{"compound": "rock-salt NTi", "system": "neutral interstitial H (H_i), 32-atom cell, Ti-rich", "method": "DFT (PBEsol)", "remark": "doubtful: it includes the strain energy of another functional's geometry", "energy of formation [eV]": 2.1}
{"compound": "orthorhombic Ge2Mg6Si", "space_group": "No. 71", "method": "MS2", "remark": "doubtful: it includes the strain energy of another functional's geometry", "E_f [eV atom⁻¹]": -0.2}
{"compound": "orthorhombic O5Ta2", "space_group": "No. 55", "method": "HSE06 hybrid DFT", "calculated maximum bandgap in the neighbourhood of the Fermi energy [eV]": 4.463, "calculated E_LUMO − E_HOMO [eV]": 4.463, "experiment": "O5Ta2 (phase not stated): band gap 4.0 eV (n-type)"}
{"compound": "monoclinic MnNiP2S6", "space_group": "No. 5", "system": "nanosheet, 1 layer", "method": "rev-vdW-DF2", "CBM depth below vacuum [eV]": 5.3}
{"compound": "trigonal SSeSn", "space_group": "No. 164", "system": "Se-site As (AsSe), 1 in 8", "method": "PBE+D3(BJ)", "remark": "doubtful", "energy of substitution [eV]": 1.6}
{"compound": "chalcopyrite As2GeMg (110) surface", "system": "4.2 Å film", "method": "DFT (PBEsol)", "ionisation energy [eV]": 5.4}
{"compound": "orthorhombic N3Sc2Y (001) surface", "space_group": "No. 71", "system": "19.5 Å film", "method": "r2SCAN meta-GGA", "surface formation energy [J/m^2]": 3.1}
{"compound": "monoclinic Mo3SSe3Te4W", "space_group": "No. 6", "method": "LAK", "calculated band gap E_g [eV]": 1.0}
{"compound": "GaTe", "system": "neutral Ga-on-Te antisite (GaTe) in a sheet, 36-atom cell, Te-rich", "method": "DFT (PBEsol)", "energy of formation [eV]": 2.8}
{"compound": "In2PAs", "space_group": "Pm", "method": "DFT (PBEsol)", "mean bond length at the In site for 4-fold coordination [angstrom]": 2.591}
{"compound": "rhombohedral KO3Sb", "space_group": "No. 148", "method": "DFT (PBE)", "E_f [eV atom⁻¹]": -1.6}
{"compound": "antifluorite Na2Se", "space_group": "Fm-3m", "system": "(110) surface, 19.3 Å film", "method": "DFT (PBEsol)", "ionisation energy [eV]": 4.6}
{"compound": "monoclinic AlGaIn3N8Sc2Y", "space_group": "No. 8", "method": "DFT (PBE)", "remark": "doubtful: the cell and its end members may not have kept one structure", "alloy formation enthalpy from the Cm parent compounds Y3In3AlGaN8 and Sc3In3AlGaN8 [meV per atom]": 19.98}
{"compound": "CaF2-type NiSi2 (110) surface", "system": "9.5 Å film", "method": "DFT (PBEsol)", "surface formation energy [J/m^2]": 1.4}
{"compound": "MnP-type GePt (100) surface", "system": "11.7 Å film", "method": "DFT (PBE)", "mean distance to the closest neighbouring atom [angstrom]": 2.505, "geometric slab thickness excluding atomic radii [angstrom]": 10.84, "smallest interatomic separation [angstrom]": 2.464}
{"compound": "gamma-brass Ir2Zn11", "method": "DFT (PBEsol)", "E_f [eV atom⁻¹]": -0.2}
{"compound": "cubic Ge3N4", "space_group": "No. 220", "system": "neutral N vacancy defect (VN), 28-atom cell, Ge-rich", "method": "DFT (PBEsol)", "energy of formation [eV]": 2.5}
{"compound": "tetragonal SeTe4Zn5 (100) surface", "space_group": "No. 82", "system": "4.7 Å film", "method": "DFT (PBE)", "ionisation energy [eV]": 5.5}
{"compound": "trigonal Al3Pt2", "space_group": "No. 164", "system": "neutral interstitial H (H_i), 30-atom cell", "method": "DFT (PBE)", "density of states within about 0.4 eV of the Fermi energy [states/eV per atom]": 0.188}
{"compound": "orthorhombic GeSi3W2 (010) surface", "space_group": "No. 38", "system": "6.9 Å film", "method": "rSCAN", "remark": "doubtful: it includes the strain energy of another functional's geometry", "surface formation energy [J/m^2]": 2.2}
{"compound": "tetragonal CN2Nb2V (001) surface", "space_group": "No. 139", "system": "20.0 Å film", "method": "r2SCAN meta-GGA", "density of states within about 0.2 eV of the Fermi energy [states/eV per atom]": 0.521}
{"compound": "trigonal AlGa5N6 (10-10) surface", "space_group": "No. 157", "system": "4.8 Å film", "method": "HSE06@PBE", "calculated minimum direct band gap [eV]": 2.487}
{"compound": "V5S4", "space_group": "I4/m", "system": "(110) surface, 12.5 Å film", "method": "AM05", "remark": "doubtful: it includes the strain energy of another functional's geometry", "surface formation energy [J/m^2]": 1.1}
{"compound": "wurtzite ZnO", "space_group": "P63mc", "system": "(10-10) surface, 11.4 Å film", "method": "DFT (PBE)", "mean distance to the closest neighbouring atom [angstrom]": 1.947, "geometric slab thickness excluding atomic radii [angstrom]": 9.487, "smallest interatomic separation [angstrom]": 1.870}